## adsorbate-free CoSi2(111) cut to expose an intact Si-Co-Si sandwich layer, surface Si atom (bonded to 3 Co and Si, and to N of the adsorbate; 0.1 Å above the adsorbate-free surface's top heavy atom) beside reacted SiH2(NEt2)2 (split into C8H21N2Si (on Co and Si) and H (on Co)), coverage 0.91 per nm²
PBEsol ΔSCF on r2SCAN+rVV10 geometries results
remark: its lab check passed, but had no case like this; other products may be lower
Si 2p3/2 core-level binding energy (CLBE, Fermi-level reference, aligned to one measured peak): 99.66 eV
Si 2p3/2 chemical shift referenced to the substrate's own Si 2p3/2 line: 0.08 eV